PBEsol run on lanthanum chromite (No. 74) (remark: doubtful) finished: hole eff. mass (directional harmonic avg.) = 3.162 mₑ
HSE06+D3(BJ) run on C12H10CuN12 (No. 2), (001) biaxial strain, ε_∥ = +1.5%, ε_⊥ = 0 finished: hole eff. mass (directional harmonic avg.) = 4.060 mₑ, max. atomic spin moment m_s = 0.749 Bohr magnetons
r²SCAN run on Ag2CuO4P (No. 1), +0.8% strain applied along the [001] axis finished: hole eff. mass (directional harmonic avg.) = 2.695 mₑ, elastic strain energy = 0.075 meV/atom, tension-positive uniaxial stress = 0.455 GPa
HSE06 run on BiO6Pb2Sc (No. 148), -0.75% strain applied along the [0001] axis (remark: doubtful) finished: hole eff. mass (directional harmonic avg.) = 1.138 mₑ
PBEsol run on HgTl2PbBr4 (C2/m), -1.5% biaxial strain in the (100) plane finished: hole eff. mass (directional harmonic avg.) = 0.417 mₑ, elastic strain energy = 1.201 meV/atom, mean in-plane stress σ_∥ (positive = tensile) = -0.384 GPa
LDA run on CH2ClI (No. 33), (001) in-plane biaxial strain of +0.5% finished: hole eff. mass (directional harmonic avg.) = 2.958 mₑ
TPSS run on CdZnPbSe4 (I-4) finished: hole eff. mass (directional harmonic avg.) = 0.184 mₑ
PBEsol run on ordered Ba0.5Sr0.5TiO3 (No. 123) (remark: doubtful) finished: hole eff. mass (directional harmonic avg.) = 1.131 mₑ
SCAN run on AgAuLa2O4 (No. 2), -1% strain applied along the [010] axis (remark: doubtful) finished: hole eff. mass (directional harmonic avg.) = 0.852 mₑ
r²SCAN run on BaO8PbSc4 (No. 216) finished: hole eff. mass (directional harmonic avg.) = 1.796 mₑ
PBEsol run on O12WY6 (No. 148), +2% strain applied along the [0001] axis (remark: doubtful) finished: hole eff. mass (directional harmonic avg.) = 2.140 mₑ
AK13 run on SrPbW2S8 (I-4) (remark: doubtful) finished: hole eff. mass (directional harmonic avg.) = 1.748 mₑ